Calculated properties

Q: What does r²SCAN+U give for Ni$_{4}$Ta$_{2}$O$_{9}$ (space group P-3c1, trigonal) (remark: without scattering by spins)?
A: The κ$_{L}$ along a at 300 K (BTE, r2SCAN+U) is 8.19 W/m-K, the κ$_{lat}$,b (300 K, BTE, r²SCAN+U) is 8.19 W/m-K, the κ$_{L}$ along c at 300 K (r2SCAN+U, phonon BTE) is 8.11 W/m-K, the lattice thermal conductivity along the most conductive direction at 300 K (BTE, r2SCAN+U) is 8.19 W/m-K and the orientation-averaged κ$_{ph}$ at 300 K with all elements monoisotopic (Boltzmann transport, r2SCAN with a Hubbard U correction) is 8.24 W/m-K.

Q: What does r²SCAN+U give for NaCrO$_{2}$ (space group P6$_{3}$/mmc, hexagonal) (remark: without scattering by spins)?
A: The κ$_{L}$ along a at 300 K (BTE, r2SCAN+U) is 33.07 W/m-K, the κ$_{lat}$,b (300 K, BTE, r²SCAN+U) is 33.07 W/m-K, the κ$_{L}$ along c at 300 K (r2SCAN+U, phonon BTE) is 11.48 W/m-K, the lattice thermal conductivity along the most conductive direction at 300 K (BTE, r2SCAN+U) is 33.07 W/m-K and the orientation-averaged κ$_{ph}$ at 300 K with all elements monoisotopic (Boltzmann transport, r2SCAN with a Hubbard U correction) is 26.16 W/m-K.

Q: What does r²SCAN+U give for delafossite CuGaO2 (space group R-3m)?
A: The κ$_{L}$ along a at 300 K (BTE, r2SCAN+U) is 23.21 W/m-K, the κ$_{lat}$,b (300 K, BTE, r²SCAN+U) is 23.21 W/m-K, the κ$_{L}$ along c at 300 K (r2SCAN+U, phonon BTE) is 37.80 W/m-K, the lattice thermal conductivity along the most conductive direction at 300 K (BTE, r2SCAN+U) is 37.80 W/m-K, the phonon mean free path at 50% cumulative lattice thermal conductivity at 300 K (BTE, r2SCAN+U) is 99.7 nm and the orientation-averaged κ$_{ph}$ at 300 K with all elements monoisotopic (Boltzmann transport, r2SCAN with a Hubbard U correction) is 28.56 W/m-K.

Task: estimate the r²SCAN+U result for Lu2MnTiO6 (space group P21/c) (remark: without scattering by spins).
Answer: κ$_{L}$ along a at 300 K (BTE, r2SCAN+U) 2.46 W/m-K, κ$_{lat}$,b (300 K, BTE, r²SCAN+U) 2.28 W/m-K, κ$_{L}$ along c at 300 K (r2SCAN+U, phonon BTE) 2.23 W/m-K, lattice thermal conductivity along the most conductive direction at 300 K (BTE, r2SCAN+U) 2.46 W/m-K and orientation-averaged κ$_{ph}$ at 300 K with all elements monoisotopic (Boltzmann transport, r2SCAN with a Hubbard U correction) 2.27 W/m-K

Q: What does r²SCAN+U give for normal spinel MgIn$_{2}$O$_{4}$?
A: The κ$_{L}$ along a at 300 K (BTE, r2SCAN+U) is 24.78 W/m-K, the κ$_{lat}$,b (300 K, BTE, r²SCAN+U) is 24.78 W/m-K, the κ$_{L}$ along c at 300 K (r2SCAN+U, phonon BTE) is 24.78 W/m-K, the lattice thermal conductivity along the most conductive direction at 300 K (BTE, r2SCAN+U) is 24.78 W/m-K, the phonon mean free path at 50% cumulative lattice thermal conductivity at 300 K (BTE, r2SCAN+U) is 257.5 nm and the orientation-averaged κ$_{ph}$ at 300 K with all elements monoisotopic (Boltzmann transport, r2SCAN with a Hubbard U correction) is 24.87 W/m-K.

Q: What does r²SCAN+U give for Mn$_{2}$SiO$_{4}$ olivine (remark: without scattering by spins)?
A: The κ$_{L}$ along a at 300 K (BTE, r2SCAN+U) is 2.36 W/m-K, the κ$_{lat}$,b (300 K, BTE, r²SCAN+U) is 4.40 W/m-K, the κ$_{L}$ along c at 300 K (r2SCAN+U, phonon BTE) is 4.80 W/m-K, the lattice thermal conductivity along the most conductive direction at 300 K (BTE, r2SCAN+U) is 4.80 W/m-K and the orientation-averaged κ$_{ph}$ at 300 K with all elements monoisotopic (Boltzmann transport, r2SCAN with a Hubbard U correction) is 3.88 W/m-K.

Q: What does r²SCAN+U give for Dy$_{2}$NiTcO$_{6}$ (space group P2$_{1}$/c, monoclinic) (remark: without scattering by spins)?
A: The κ$_{L}$ along a at 300 K (BTE, r2SCAN+U) is 5.02 W/m-K, the κ$_{lat}$,b (300 K, BTE, r²SCAN+U) is 5.39 W/m-K, the κ$_{L}$ along c at 300 K (r2SCAN+U, phonon BTE) is 4.70 W/m-K, the lattice thermal conductivity along the most conductive direction at 300 K (BTE, r2SCAN+U) is 5.39 W/m-K and the orientation-averaged κ$_{ph}$ at 300 K with all elements monoisotopic (Boltzmann transport, r2SCAN with a Hubbard U correction) is 5.07 W/m-K.

Q: What does r²SCAN+U give for Cu$_{2}$NiTeO$_{6}$ (space group I2$_{1}$2$_{1}$2$_{1}$, orthorhombic) (remark: without scattering by spins)?
A: The κ$_{L}$ along a at 300 K (BTE, r2SCAN+U) is 1.39 W/m-K, the κ$_{lat}$,b (300 K, BTE, r²SCAN+U) is 1.31 W/m-K, the κ$_{L}$ along c at 300 K (r2SCAN+U, phonon BTE) is 1.40 W/m-K, the lattice thermal conductivity along the most conductive direction at 300 K (BTE, r2SCAN+U) is 1.40 W/m-K and the orientation-averaged κ$_{ph}$ at 300 K with all elements monoisotopic (Boltzmann transport, r2SCAN with a Hubbard U correction) is 1.37 W/m-K.

Task: estimate the r²SCAN+U result for BaCo(PO$_{4}$)F (space group P2$_{1}$2$_{1}$2$_{1}$, orthorhombic) (remark: without scattering by spins).
Answer: κ$_{L}$ along a at 300 K (BTE, r2SCAN+U) 1.63 W/m-K, κ$_{lat}$,b (300 K, BTE, r²SCAN+U) 1.93 W/m-K, κ$_{L}$ along c at 300 K (r2SCAN+U, phonon BTE) 1.62 W/m-K, lattice thermal conductivity along the most conductive direction at 300 K (BTE, r2SCAN+U) 1.93 W/m-K and orientation-averaged κ$_{ph}$ at 300 K with all elements monoisotopic (Boltzmann transport, r2SCAN with a Hubbard U correction) 1.73 W/m-K

Task: estimate the r²SCAN+U result for NiSnF4 (space group P-1) (remark: without scattering by spins).
Answer: κ$_{L}$ along a at 300 K (BTE, r2SCAN+U) 1.60 W/m-K, κ$_{lat}$,b (300 K, BTE, r²SCAN+U) 1.52 W/m-K, κ$_{L}$ along c at 300 K (r2SCAN+U, phonon BTE) 1.32 W/m-K, lattice thermal conductivity along the most conductive direction at 300 K (BTE, r2SCAN+U) 1.63 W/m-K and orientation-averaged κ$_{ph}$ at 300 K with all elements monoisotopic (Boltzmann transport, r2SCAN with a Hubbard U correction) 1.44 W/m-K

Q: What does r²SCAN+U give for NiTeO$_{4}$ (space group P2$_{1}$/c, monoclinic) (remark: without scattering by spins)?
A: The κ$_{L}$ along a at 300 K (BTE, r2SCAN+U) is 15.82 W/m-K, the κ$_{lat}$,b (300 K, BTE, r²SCAN+U) is 16.87 W/m-K, the κ$_{L}$ along c at 300 K (r2SCAN+U, phonon BTE) is 24.28 W/m-K, the lattice thermal conductivity along the most conductive direction at 300 K (BTE, r2SCAN+U) is 25.86 W/m-K and the orientation-averaged κ$_{ph}$ at 300 K with all elements monoisotopic (Boltzmann transport, r2SCAN with a Hubbard U correction) is 20.03 W/m-K.

Task: estimate the r²SCAN+U result for Mn$_{5}$Cr$_{4}$O$_{12}$ (space group P-1, triclinic) (remark: without scattering by spins).
Answer: κ$_{L}$ along a at 300 K (BTE, r2SCAN+U) 15.62 W/m-K, κ$_{lat}$,b (300 K, BTE, r²SCAN+U) 15.40 W/m-K, κ$_{L}$ along c at 300 K (r2SCAN+U, phonon BTE) 15.51 W/m-K, lattice thermal conductivity along the most conductive direction at 300 K (BTE, r2SCAN+U) 16.43 W/m-K and orientation-averaged κ$_{ph}$ at 300 K with all elements monoisotopic (Boltzmann transport, r2SCAN with a Hubbard U correction) 15.38 W/m-K

Q: What does r²SCAN+U give for BaHo$_{2}$NiO$_{5}$ (space group Immm, orthorhombic) (remark: without scattering by spins)?
A: The κ$_{L}$ along a at 300 K (BTE, r2SCAN+U) is 4.03 W/m-K, the κ$_{lat}$,b (300 K, BTE, r²SCAN+U) is 3.58 W/m-K, the κ$_{L}$ along c at 300 K (r2SCAN+U, phonon BTE) is 2.78 W/m-K, the lattice thermal conductivity along the most conductive direction at 300 K (BTE, r2SCAN+U) is 4.03 W/m-K and the orientation-averaged κ$_{ph}$ at 300 K with all elements monoisotopic (Boltzmann transport, r2SCAN with a Hubbard U correction) is 3.47 W/m-K.

Task: estimate the r²SCAN+U result for LiCaP (space group Pnma, orthorhombic).
Answer: κ$_{L}$ along a at 300 K (BTE, r2SCAN+U) 4.83 W/m-K, κ$_{lat}$,b (300 K, BTE, r²SCAN+U) 5.76 W/m-K, κ$_{L}$ along c at 300 K (r2SCAN+U, phonon BTE) 3.48 W/m-K, lattice thermal conductivity along the most conductive direction at 300 K (BTE, r2SCAN+U) 5.76 W/m-K, phonon mean free path at 50% cumulative lattice thermal conductivity at 300 K (BTE, r2SCAN+U) 21.6 nm and orientation-averaged κ$_{ph}$ at 300 K with all elements monoisotopic (Boltzmann transport, r2SCAN with a Hubbard U correction) 4.77 W/m-K

Q: What does r²SCAN+U give for FeO (space group C2/c, monoclinic) (remark: without scattering by spins)?
A: The κ$_{L}$ along a at 300 K (BTE, r2SCAN+U) is 9.83 W/m-K, the κ$_{lat}$,b (300 K, BTE, r²SCAN+U) is 10.52 W/m-K, the κ$_{L}$ along c at 300 K (r2SCAN+U, phonon BTE) is 8.29 W/m-K, the lattice thermal conductivity along the most conductive direction at 300 K (BTE, r2SCAN+U) is 10.94 W/m-K and the orientation-averaged κ$_{ph}$ at 300 K with all elements monoisotopic (Boltzmann transport, r2SCAN with a Hubbard U correction) is 9.87 W/m-K.
Experimentally, FeO (wustite, Fm-3m) has a thermal conductivity of 10 W/(m K) (296 K).

Task: estimate the r²SCAN+U result for Mg2NiO3 (space group C2/m) (remark: without scattering by spins).
Answer: κ$_{L}$ along a at 300 K (BTE, r2SCAN+U) 26.45 W/m-K, κ$_{lat}$,b (300 K, BTE, r²SCAN+U) 22.61 W/m-K, κ$_{L}$ along c at 300 K (r2SCAN+U, phonon BTE) 24.86 W/m-K, lattice thermal conductivity along the most conductive direction at 300 K (BTE, r2SCAN+U) 27.02 W/m-K and orientation-averaged κ$_{ph}$ at 300 K with all elements monoisotopic (Boltzmann transport, r2SCAN with a Hubbard U correction) 25.40 W/m-K